First-principles data

1. Cs₂IrF₅ (P4/mmm): r²SCAN (remark: doubtful) hole mass (harmonic mean over directions) 4.634 m_e